Simulation summary

Calculations on the removal of one surface atom as SiF(g) on Si(111) with each top Si singly capped by OH, 0.9 OH per nm² of which are replaced by F (surface unit cell of 1.15 nm²) with HSE06//r2SCAN+rVV10 (remark: not checked against measurements; an upper bound) yield an energy required for removal at the least strongly held site found, any ligands being taken from the surface of 6.13 eV. With HSE06//r2SCAN+rVV10, we obtain for the removal of one surface atom as SiCl3(g) on 4H-SiC(000-1) with one H on each top C atom, after adsorbing 6.1 HCl per nm² (surface unit cell of 0.98 nm²) (remark: not checked against measurements; a rebuilt layer, which a real surface needn't reach; an upper bound; on the hexagonally stacked one of this polytype's two terraces) an energy required for removal at the least strongly held site found, any ligands being taken from the surface of 2.33 eV.